[HSE06 hybrid DFT] monoclinic HfO2 (#14), Ti incorporated on the Hf sublattice (TiHf), charge +1, spin 1/2, about C1 symmetry, nucleus: Hf with 7 O at 2.03 to 2.27 Å, 2.27 Å from the atom with the most spin (remark: hardly checked against measurements for such a metal; the isotropic part lacks core polarization): principal ¹⁷⁷Hf hyperfine value (smallest in size) = -11.5 MHz, principal ¹⁷⁷Hf hyperfine value (middle in size) = -12.1 MHz, principal ¹⁷⁷Hf hyperfine value (largest in size) = -13.6 MHz